DFT results

formula; system; theory; remark; ¹⁷O isotropic hfcc [MHz]; ¹⁷O hyperfine coupling Axx (smallest-magnitude principal value) [MHz]; principal ¹⁷O hyperfine coupling constant of intermediate magnitude [MHz]; ¹⁷O hyperfine principal value (largest in magnitude) [MHz]
amorphous Ga-Zn oxide (Ga:Zn = 1:1); "O atom (neighbours Ga at 1.85 Å (which has 4 O), Zn at 1.94 Å (4 O), Zn at 1.98 Å (4 O), Zn at 2.27 Å (3 O); 4.71 Å from the defect) at an O vacancy holding one H (charge 0; as H on metal; the missing O was bonded to 1 Ga and 3 Zn; nearest metals Zn at 1.9 Å, Zn at 2.1 Å, Ga at 2.1 Å, Zn at 3.0 Å and Ga at 3.3 Å)"; DFT-r2SCAN; "not checked against measurements; a learned potential made the glass; the structure isn't a minimum in HSE06; it may ionize in a larger cell; this form is never the stable one in HSE06"; -112; -106; -106; -126
amorphous form of InGaZnO4; "O atom (neighbours Zn at 2.05 Å (which has 4 O), In at 2.08 Å (5 O), In at 2.12 Å (5 O), In at 2.23 Å (5 O); 4.55 Å from the defect) at an O vacancy holding one H (charge 0; as H on metal; the missing O was bonded to 1 In, 2 Ga and 1 Zn; nearest metals Ga at 1.8 Å, Zn at 2.1 Å, In at 2.3 Å, Ga at 2.4 Å and In at 3.3 Å)"; DFT-r2SCAN; "not checked against measurements; a learned potential made the glass; it may ionize in a larger cell; this form is never the stable one in HSE06"; -95.0; -85.0; -85.0; -114